Q: What does vdW-DF3-opt2 give for the point defect Bi_Y (3-fold site) in Y3InN2 (P6_3/mmc) (substituted fraction x = 1/18)?
A: The energy of substitution is 2.55 eV.

Q: What does HSE03 give for a slab model of the (101) surface of Ti4PtZn (thickness ~9 Å, Hf replacing the outermost Ti atoms)?
A: The theoretical VBM–CBM gap is 0.00 eV.

Q: What does r2SCAN+rVV10 give for HfWSi (Pnma)?
A: The density of states within about 0.4 eV of the Fermi energy is 0.366 states/eV per atom.

Q: What does HSE06+D3(BJ) give for the neutral point defect Vac_S (site 3 of 7) in W3VS7Se (Pm) (24 atoms per supercell)?
A: The density of states within about 0.4 eV of the Fermi energy is 0.085 states/eV per atom, the spin polarisation near the Fermi level is -51.41 %, the total spin magnetic moment of the cell is 1.987 Bohr magnetons and the max. atomic spin moment m_s is 1.216 Bohr magnetons.